When tetragonal Nb₃P (space group No. 86) is calculated with rev-vdW-DF2, the volume is 16 Å³ per atom.